DFT results

- ZrCd(001) surface (P4/nmm), film 8.9 angstroms in thickness: HSE06 (remark: doubtful: it includes the strain energy of another functional's geometry) surface energy 2.4 J/m^2
- Rh2Ni3(001) surface (Immm), film 6.4 angstroms in thickness: r²SCAN surface energy 2.3 J/m^2